Simulation summary

* aqueous complex formation ([Pt(H$_{2}$O)$_{4}$]^2+ + C$_{2}$H$_{2}$N$_{3}$^- = [Pt(C$_{2}$H$_{3}$N$_{3}$)(OH)(H$_{2}$O)$_{2}$]^+ + H$_{2}$O), ligand, in any protonation state: 1,2,4-triazole: LC-ωPBE-D3(BJ)/SMD//B3LYP-D4 with no outer waters (remark: the same calculation in ωB97M-V/SMD missed its lab check; the method's mean absolute error on like measurements is 8.8 log units) log10 K$_{assoc}$ at T = 25 °C 29.6
* aqueous-phase conversion of [Au(H$_{2}$O)$_{4}$]³⁺ to [AuCl(H$_{2}$O)$_{3}$]²⁺ by coordination of Cl⁻ and loss of H$_{2}$O: r2SCAN-D4/SMD//B3LYP-D4 with 12 explicit outer waters (remark: the same calculation in ωB97M-V/SMD missed its lab check; the method's mean absolute error on like measurements is 1.9 log units) log10 K$_{assoc}$ at T = 25 °C 7.6